Simulation summary

Within RPBE-D3//r2SCAN+rVV10, the NO adsorption complex on OH-covered amorphous SiO2, with 4.1 OH groups/nm² (coverage 0.69 per nm², intact) (remark: the same calculation in r2SCAN+rVV10 missed its lab check; one small patch, and a learned potential made the glass; the surface is metastable, as it has a lower form) is found to have an adsorption energy E_ads (negative = exothermic) of -0.26 eV. Within optB88-vdW//rev-vdW-DF2, SiBr3CH3 adsorbed on the (10-12) facet of TaSi2 with Si as the terminating layer (remark: the same calculation in rev-vdW-DF2 missed its lab check) is found to have an E_ads (negative if bound) of -0.64 eV and a reaction energy of formation from gaseous CH4, SiH4, HBr and H2 of -2.96 eV. CO2 adsorbed on Mo(110) with a precoverage of 7.1 CO nm⁻² (1.12 nm² cell) was studied in rev-vdW-DF2 (remark: this method missed its lab check on clean surfaces), where its E_ads (negative if bound) equals -1.01 eV and its weakening of adsorption relative to the clean surface (positive if weaker) equals 0.54 eV. Within RPBE//rev-vdW-DF2, AlH2(hfac) adsorbed on Ru(0001) (hfac: hexafluoroacetylacetonate) (remark: the same calculation in rev-vdW-DF2 missed its lab check; some starts fell apart, so it may be short-lived) is found to have an E_ads (negative if bound) of -1.32 eV and a formation energy E_f with respect to solid aluminum and gaseous H2O, CH4, HF and H2 of 9.18 eV. Within r2SCAN+rVV10, the ClF3 adsorption complex on OH-covered amorphous HfO2, with 6.7 OH groups/nm² (coverage 0.84 per nm², intact) (remark: not checked against measurements; one small patch, and a learned potential made the glass; at best metastable, as a reacted form is lower in r2SCAN+rVV10) is found to have an adsorption energy E_ads (negative = exothermic) of -1.45 eV. HfI4 adsorbed on bare Si(100), with buckled dimers (p(2×2)) (coverage 0.85 per nm², intact) was studied in ωB97M-V//r2SCAN+rVV10 (remark: the same calculation in r2SCAN+rVV10 missed its lab check), where its adsorption energy E_ads (negative = exothermic) equals -2.43 eV. Within HSE06-D3//r2SCAN+rVV10, Ru(EtCp)2 adsorbed on bare rutile TiO2(110) (coverage 0.87 per nm², intact) (remark: not checked against measurements; depends on the slab's thickness) is found to have an adsorption energy E_ads (negative = exothermic) of -1.43 eV. HfCp(NMe2)3 adsorbed on bare AlN(10-10) (coverage 0.59 per nm², intact) was studied in rev-vdW-DF2//r2SCAN+rVV10 (remark: not checked against measurements; partly dissociated, with a bond stretched by over 18%; at best metastable, as a reacted form is lower in r2SCAN+rVV10), where its adsorption energy E_ads (negative = exothermic) equals -3.77 eV.